Computed values

Within r²SCAN, a random solid solution of (Co$_x$Ru$_{1-x}$)$_2$MnSn (x = 0.75) (Fm$\bar{3}$m) is found to have an average Co–Mn nearest-neighbor distance of 2.60 angstrom, an average Co–Sn nearest-neighbor distance of 2.60 angstrom, an average Ru–Mn nearest-neighbor distance of 2.65 angstrom and an average Ru–Sn nearest-neighbor distance of 2.66 angstrom.

A dilute solid solution of titanium in cubic Ba$_2$Ir$_3$O$_9$ (I23) was studied in r²SCAN (remark: it replaces Ir; with a chemical potential of -0.7 eV for the replaced atom), where its solution energy referenced to the solute's elemental chemical potential equals -7.52 eV.

Within HSE, aluminum replacing magnesium in dolomite-type MgSn(BO$_3$)$_2$ is found to have a (+1/−1) transition level above the valence band of 4.98 eV and a (+1/−1) transition level below the conduction band of 0.86 eV.

The (10-11) surface of TlSbTe2 (R-3m) (ending in half a plane of Tl over Te, from the bulk band edges) was studied in HSE, where its EA equals 4.02 eV.

Within HSE, a defect pair of carbon replacing phosphorus and magnesium replacing indium in zinc blende indium phosphide (remark: shallow levels aren't counted) is found to have a most negative thermodynamically stable charge state of -2 e.

Within r2SCAN+rVV10 with HSE06 band edges, a bismuth-on-sulfur antisite defect in bismuthinite (bismuth sulfide) (multiplicity 4, Wyckoff letter c, fractional position 0.21, 0.25, 0.31) (remark: further charges may be stable) is found to have a no-phonon line energy for hole trapping by the defect in charge state -1 of 1.19 eV, a structural relaxation energy after a defect of charge -1 captures a hole of 0.33 eV, a mean phonon energy E$_{ph}$ for capture of a hole by the -1 charge state of 18 meV, a lower limit on the Huang–Rhys factor for hole capture by a center of charge -1 of 18.5, a classical barrier for nonradiative hole capture in charge state -1 of 0.57 eV and a free-to-bound emission peak (radiative hole capture, initial q = -1) of 0.86 eV.

Within r2SCAN+rVV10, a (11$\bar{2}$4)-oriented hexagonal KZnAs surface (P6$_3$/mmc) (terminated by KZnAs over KZnAs) is found to have an average surface stress (f$_{xx}$ + f$_{yy}$)/2 (positive in tension) of 0.2 N/m.

a (103)-oriented tetragonal Ag$_2$BeSnS$_4$ surface (I$\bar{4}$2m) (terminated by S over Sn, from the bulk band edges) was studied in r²SCAN, where its ionisation energy equals 5.73 eV.

Within r2SCAN+rVV10 with HSE06 band edges, lithium replacing zinc in rhombohedral Zn$_2$TeSe (R3m) (3a site at x = 0, y = 0, z = 0.49, growth conditions giving the lowest defect formation energy) is found to have an E$_{form}$ (E$_F$ at midgap) of -0.15 eV.

Within r2SCAN with HSE06 band edges, a native oxygen interstitial in trirutile magnesium bismuthate is found to have a (+2/+1) double donor level above the valence band of 0.81 eV, a (+2/+1) double donor level below the conduction band of 0.23 eV, a (+1/0) donor level above the valence band of 1.03 eV and a (+1/0) donor level below the conduction band of 0.00 eV.

Within r2SCAN with HSE06 band edges, a native oxygen interstitial in monoclinic titanium pyroarsenate (C2/c) (in the growth environment that most promotes this defect) is found to have a defect formation energy at the valence band maximum (q = +2) of 0.27 eV, a defect formation energy at the valence band maximum (q = +1) of 1.34 eV, a defect formation energy at the valence band maximum (q = 0) of 3.49 eV, a defect formation energy at the valence band maximum (q = -1) of 6.36 eV and a defect formation energy at the valence band maximum (q = -2) of 8.63 eV.

A defect pair of fluorine replacing oxygen and an oxygen vacancy in zircon-type hafnium silicate was studied in HSE, where its (−2/−3) triple acceptor level above the valence band equals 6.74 eV and its (−2/−3) triple acceptor level below the conduction band equals 0.50 eV.

Within r2SCAN with HSE06 band edges, fluorine replacing sulfur in monoclinic Ca$_5$SeS$_4$ (C2/m) (Wyckoff position 4i (0.4, 0, 0.1), at the chemical potential limit that most favours the defect) is found to have a defect formation energy at the valence band maximum (q = +1) of -1.94 eV and a defect formation energy at the valence band maximum (q = 0) of 1.24 eV.

Within r²SCAN, a neutral nickel vacancy in orthorhombic SrNiIn$_4$ (Cmcm) (at the Ni-rich extreme) is found to have a formation energy before relaxation of 0.79 eV and a total moment difference (final − initial) of 0.0 Bohr magnetons.

The (100) surface of LaMg4Pd (Pmma) (ending in Mg over Mg and Mg and, on the other side, ending in LaMgPd over Mg) was studied in r²SCAN, where its average surface formation energy equals 0.98 J/m² and its mean tensile surface stress τ (in-plane average) equals 0.6 N/m.

Within r²SCAN, a (010)-oriented orthorhombic LaNi$_4$Sn surface (Cmmm) (terminated by Ni over 2 Ni) is found to have a vacuum work function of 5.07 eV.